First-principles data

## BaMgAg [No. 139], neutral vacant Ba site (Va_{Ba}), cell size N_atoms = 30
PBEsol results
density of states within about 0.4 eV of the Fermi level: 0.728 states/eV per atom

## ordered WS1.5Te0.5 [No. 12]
rVV10 results
volume: 20.5 Å³ per atom

## BaMgSiS4 [No. 11], neutral vacant S site (Va_{S}) (site 1 of 3), 28-atom host supercell, chemical potentials taken from the elemental phases
HSE06 results
defect formation energy: 2.33 eV

## VCoAs, (110) film, about 8 Å thick (on the ordered crystal's own axes), with Ru for the outermost Co
PBEsol results
calculated band gap: 0.00 eV

## YbBi2O4I [P4/mmm], neutral Yb vacancy, 32-atom cell
r²SCAN results
remark: doubtful
density of states within about 0.4 eV of the Fermi level: 1.062 states/eV per atom

## Pt2AgB [No. 160]
HSE06 results
remark: doubtful: it includes the strain energy of another functional's geometry
energy of formation: -0.20 eV per atom

## Al2SSe2 [No. 109], substitutional As impurity at the S site (As_{S}), sublattice concentration 1/6
r2SCAN+rVV10 results
net spin moment of the cell: 1 μB
largest spin moment on one atom: 0.425 μB

## ScInAlN3 [C2/c], neutral Al-on-In antisite, 36-atom cell
HSE06 results
calculated widest gap near the Fermi level: 3.164 eV
calculated gap between filled and empty levels: 3.164 eV